DFT results

monoclinic O₆ThTiZr (Cm); SevenNet-0 (machine-learned potential); formation energy from the elements -3.43 eV/atom
trigonal InMgY (P31m), manganese replacing magnesium (MnMg), 1 of 9 replaced; PET-OMat-S (machine-learned potential); substitution energy E_sub 1.00 eV